DFT results

formula  symmetry  case  functional  remark  ionization potential [eV]
ordered Sc0.8Al0.2N (110) surface  #87  9.8 Å thin film  DFT (PBEsol)  -  3.58
InAlP2  -  (11-20) film, about 8 Å thick ({110} on the underlying cubic axes)  optB88-vdW  -  5.75
BP  -  sheet  DFT (PBEsol)  -  5.17
AlVC2  P3m1  (11-20) surface, 8.5 Å film  DFT (PBE)  -  4.20
Bi2O3  R-3c  (0001) surface, 4.6 Å film  HSE06@PBE  -  5.27
ordered Sn0.5Si0.5O2 (100) surface  #31  5.9 Å thin film  DFT-LDA  -  7.97
NaCdSb  Pnma  (010) surface, 4.7 Å film  DFT (PBEsol)  -  3.85
δ-ZnCl2 (010) surface  -  11.7 Å thin film  HSE06@PBE  -  8.65
MgCd4Te5  Imm2  (100) surface, 7.0 Å film  DFT (PBE)  -  5.37
CsReN2F2  C2/c  (001) surface, 12.2 Å film  DFT (PBE)  -  5.11
BiSb3Se2Te4  #8  2D form, thickness of 2 layers  HSE06@PBE  doubtful  4.86
skippenite (Bi2Se2Te)  R-3m  sheet, 2 layers  DFT (PBE)  -  5.51